DFT results

Crystal, Symmetry, System, Functional, Remark, Result, experiment
hexagonal Ni3CuBi2, "P-6m2, hexagonal", lattice fixed to that of Ni3CuIn2, AM05, -, electronic density of states near the Fermi level (within about 0.2 eV) 0.528 states/eV per atom, -
monoclinic HfZrSi2, "P21/m, monoclinic", -, optB86b-vdW, -, electronic density of states near the Fermi level (within about 0.2 eV) 0.238 states/eV per atom, -
rhombohedral InAlTe2, "R-3m, rhombohedral", "ε_[11-20] = +2.4%, uniaxial", GGA-PBE, -, electronic density of states near the Fermi level (within about 0.2 eV) 0.195 states/eV per atom; Fermi velocity averaged over the Fermi surface 6.671 10⁵ m/s; strain-induced change in total energy 2.122 meV per atom; uniaxial stress (tension positive) 0.955 GPa, -
orthorhombic WMoN2, "Pmm2, orthorhombic", "under biaxial strain of -3% in the (100) plane, other dimensions fixed", optB86b-vdW, -, electronic density of states near the Fermi level (within about 0.2 eV) 0.490 states/eV per atom; strain-induced change in total energy 58.00 meV per atom; mean in-plane stress σ∥ (positive = tensile) -32.62 GPa, -
CoPd3B2, Fmm2, on the lattice of CoNi3B2, optB86b-vdW, -, electronic density of states near the Fermi level (within about 0.2 eV) 0.551 states/eV per atom; largest on-site spin moment 0.000 μ_B, -
PdNiCu2Sn4, P-3m1, on the lattice of PdNiAu2Sn4, GGA-PBE, -, electronic density of states near the Fermi level (within about 0.2 eV) 0.416 states/eV per atom, -
monoclinic SnSi4C2Ge3, "Cm, monoclinic", "ε_[001] = +1%, uniaxial", WC, -, electronic density of states near the Fermi level (within about 0.2 eV) 0.123 states/eV per atom, -
cubic NaIn3, "Pm-3m, cubic", -, LDA, "doubtful: the k-mesh, or the interpolation on it, may be too coarse", electronic density of states near the Fermi level (within about 0.2 eV) 0.494 states/eV per atom, -
tetragonal SiIn, "I-4m2, tetragonal", external pressure of 2 GPa, revTPSS, -, electronic density of states near the Fermi level (within about 0.2 eV) 0.453 states/eV per atom; Fermi velocity averaged over the Fermi surface 10.65 10⁵ m/s, -
HgSiCSe, -, "sheet, +3% biaxial strain in its plane", SCAN, -, electronic density of states near the Fermi level (within about 0.2 eV) 0.316 states/eV per atom, -
WReSeTe3, P3m1, -, GGA-PBE, -, electronic density of states near the Fermi level (within about 0.2 eV) 0.542 states/eV per atom, -
rhombohedral ScAlSiO, "R-3m, rhombohedral", -, GGA-PBEsol, -, electronic density of states near the Fermi level (within about 0.2 eV) 0.130 states/eV per atom, -
tetragonal HfAgGa2, "P4/mmm, tetragonal", -1.5% (001) biaxial strain, GGA-PBEsol, -, electronic density of states near the Fermi level (within about 0.2 eV) 0.324 states/eV per atom; Fermi velocity averaged over the Fermi surface 7.112 10⁵ m/s, -
L12-ordered Fe3Pt, -, -, vdW-DF-cx, -, electronic density of states near the Fermi level (within about 0.2 eV) 1.148 states/eV per atom; Fermi velocity averaged over the Fermi surface 3.191 10⁵ m/s; degree of spin polarisation around EF -37.96 %; largest on-site spin moment 2.597 μ_B, "ordered moment 2.7 μB (ordered fcc, for Fe)"
IrPd, P-3m1, -, LDA, -, electronic density of states near the Fermi level (within about 0.2 eV) 1.141 states/eV per atom, -
HfTa, R-3m, -, LDA, -, electronic density of states near the Fermi level (within about 0.2 eV) 1.394 states/eV per atom; Fermi velocity averaged over the Fermi surface 5.030 10⁵ m/s, -
trigonal HfSi3C2Ge2, "P3m1, trigonal", -, r²SCAN, -, electronic density of states near the Fermi level (within about 0.2 eV) 0.280 states/eV per atom, -
hexagonal MgAuGa, "P-62m, hexagonal", "under biaxial strain of +2% in the (11-20) plane, other dimensions fixed", MS2, -, electronic density of states near the Fermi level (within about 0.2 eV) 0.309 states/eV per atom, -
monoclinic Pt7Cu3, "C2, monoclinic", -, LDA (VWN), -, electronic density of states near the Fermi level (within about 0.2 eV) 1.201 states/eV per atom, -
tetragonal FePt2Li, "P4/mmm, tetragonal", -, rSCAN, not the ground state, electronic density of states near the Fermi level (within about 0.2 eV) 0.596 states/eV per atom; Fermi velocity averaged over the Fermi surface 4.375 10⁵ m/s; degree of spin polarisation around EF -52.77 %; largest on-site spin moment 3.381 μ_B, -
tetragonal YCo2Si2, "I4/mmm, tetragonal", -, LDA, -, electronic density of states near the Fermi level (within about 0.2 eV) 0.568 states/eV per atom, -
hexagonal GaGe, "P63/mmc, hexagonal", lattice fixed to that of SnGe, GGA-PBEsol, doubtful: it relaxed to a cell whose proportions differ from the given one's by over 8%, electronic density of states near the Fermi level (within about 0.2 eV) 0.655 states/eV per atom; Fermi velocity averaged over the Fermi surface 7.967 10⁵ m/s, -
zeta′-Au5Sn, -, "ε_[1-100] = -1.5%, uniaxial", SCAN, -, electronic density of states near the Fermi level (within about 0.2 eV) 0.273 states/eV per atom, -
potarite (PdHg), "P4/mmm, tetragonal", -, GGA-PBE, -, electronic density of states near the Fermi level (within about 0.2 eV) 0.282 states/eV per atom; Fermi velocity averaged over the Fermi surface 9.368 10⁵ m/s, -
Hf2Zr3N5, C2/m, -1.2% biaxial strain in the (010) plane, optB88-vdW, -, electronic density of states near the Fermi level (within about 0.2 eV) 0.312 states/eV per atom, -
orthorhombic TaNb2P3, "Amm2, orthorhombic", -, optB88-vdW, -, electronic density of states near the Fermi level (within about 0.2 eV) 0.249 states/eV per atom, -
cubic LuLaCrGa6, "F-43m, cubic", -, r²SCAN, -, electronic density of states near the Fermi level (within about 0.2 eV) 0.361 states/eV per atom; degree of spin polarisation around EF 2.27 %; largest on-site spin moment 2.877 μ_B, -
B1 aluminium arsenide, -, -, SCAN, -, electronic density of states near the Fermi level (within about 0.2 eV) 0.362 states/eV per atom; Fermi velocity averaged over the Fermi surface 7.508 10⁵ m/s; total energy per atom referenced to the wurtzite (B4) structure 350.7 meV per atom, -
cubic Sn3Bi2, "Pn-3m, cubic", -, r²SCAN, doubtful, electronic density of states near the Fermi level (within about 0.2 eV) 0.291 states/eV per atom, -
tetragonal Fe2ZrSi2, "I4/mmm, tetragonal", -, GGA-PBE, -, electronic density of states near the Fermi level (within about 0.2 eV) 0.741 states/eV per atom, -
tetragonal zirconium monohydride, "P42/mmc, tetragonal", lattice fixed to that of TiH, LDA (VWN), -, electronic density of states near the Fermi level (within about 0.2 eV) 0.485 states/eV per atom, -
tetragonal Fe4SeTe3, "P4mm, tetragonal", "ε_[100] = -4.5%, uniaxial", LDA, -, electronic density of states near the Fermi level (within about 0.2 eV) 0.642 states/eV per atom; degree of spin polarisation around EF 23.09 %; largest on-site spin moment 2.317 μ_B, -